DFT (r2SCAN) run on AlB2-type B2Mn (P6/mmm, no. 191) finished: vibrational free energy (50 K) = 92 meV/atom, vibrational free energy (100 K) = 91 meV/atom, vibrational free energy (200 K) = 86 meV/atom, vibrational free energy (298 K) = 75 meV/atom, vibrational free energy (600 K) = 12 meV/atom, vibrational free energy (1000 K) = -124 meV/atom
DFT (r2SCAN) run on GeO6TeZn (P312, no. 149) finished: highest polar longitudinal frequency = 746 cm-1
DFT (r2SCAN) run on Sr3Al2WO9 (P-3m1) finished: vibrational free energy (50 K) = 68 meV/atom, vibrational free energy (100 K) = 66 meV/atom, vibrational free energy (200 K) = 58 meV/atom, vibrational free energy (298 K) = 42 meV/atom, vibrational free energy (600 K) = -43 meV/atom, vibrational free energy (1000 K) = -210 meV/atom
DFT (r2SCAN) run on ordered Sr0.25Ca0.75F2 (Pm-3m, no. 221), at 300 K finished: frequency below which heat is carried in 100 nm grains (50%) = 102 cm-1, frequency below which heat is carried in 100 nm grains (90%) = 264 cm-1
r²SCAN+SOC run on Ag2S3Si (P2_1/c, no. 14), conduction electrons finished: Seebeck coefficient at 600 K (doping 1e+18 per cm³) = -418 μV/K, Seebeck coefficient at 600 K (doping 1e+19 per cm³) = -227 μV/K, Seebeck coefficient at 600 K (doping 1e+20 per cm³) = -80 μV/K
DFT (r2SCAN) run on Al4Ge2NiY (R-3m, no. 166) finished: electron phonon coupling lambda = 0.18, three lowest branches share of lambda = 13 %, superconducting temperature = 0.00 K, superconducting temperature anisotropic = 0.00 K, Sommerfeld coefficient with phonon enhancement = 3.3 mJ/(K² mol of formula units), states of both spins at Fermi level = 0.15 per eV per atom
DFT (r2SCAN) run on AsLaRh (I4_1md, no. 109) finished: plasma energy = 3.0 eV, root mean square Fermi speed = 0.40 ×10⁶ m/s, coupling weighted logarithmic mean phonon energy = 11 meV, coupling weighted root mean square phonon energy = 14 meV, lambda times mean square phonon energy = 110 meV², phonon energy below which half of lambda lies = 11 meV
DFT (r2SCAN) run on Ge2NiTb (Cmcm, no. 63) finished: superconducting temperature at other mu star without 4f moments (0.10) = 1.3 K, superconducting temperature at other mu star without 4f moments (0.16) = 0.31 K
HSE06+SOC run on Ruddlesden–Popper Ba3O7Zr2, hole-type charge carriers finished: Seebeck coefficient at 300 K (doping 1e+18 per cm³) = 736 μV/K, Seebeck coefficient at 300 K (doping 1e+19 per cm³) = 538 μV/K, Seebeck coefficient at 300 K (doping 1e+20 per cm³) = 346 μV/K, Seebeck coefficient at 300 K (doping 1e+21 per cm³) = 180 μV/K
HSE06+SOC run on Ba6OS2Se3 (C2/m, no. 12), hole-type charge carriers finished: Seebeck coefficient at 300 K (doping 1e+18 per cm³) = 492 μV/K, Seebeck coefficient at 300 K (doping 1e+19 per cm³) = 301 μV/K, Seebeck coefficient at 300 K (doping 1e+20 per cm³) = 150 μV/K, Seebeck coefficient at 300 K (doping 1e+21 per cm³) = 72 μV/K
r²SCAN+rVV10 run on AlGeSe3 (P-31m, no. 162), at 300 K finished: frequency below which heat is carried in 100 nm grains (50%) = 54 cm-1, frequency below which heat is carried in 100 nm grains (90%) = 102 cm-1
r²SCAN+SOC run on Cl3Er (C2/m, no. 12), hole-type charge carriers finished: Seebeck coefficient at 600 K (doping 1e+18 per cm³) = 718 μV/K, Seebeck coefficient at 600 K (doping 1e+19 per cm³) = 520 μV/K, Seebeck coefficient at 600 K (doping 1e+20 per cm³) = 323 μV/K, Seebeck coefficient at 600 K (doping 1e+21 per cm³) = 142 μV/K